First-principles data

Co3Ni3Cd2C2 (space group P4mm), +1.5% biaxial strain in the (110) plane, other dimensions held by GGA-PBE → magnetic moment 0.1 μB/atom
Zr<sub>3</sub>SiO<sub>8</sub> (space group P4/mmm) by DFT-LDA → hole mass (harmonic mean over directions) 1.093 m_e
CoPdCaP<sub>2</sub> (space group I-4m2) by optB88-vdW → density of states within about 0.4 eV of the Fermi level 0.563 states/eV per atom, largest spin moment on one atom 1.004 μB
GeMoCS (space group P-6m2) by MACE-MPA-0 (machine-learned potential) → volume 15 Å³/atom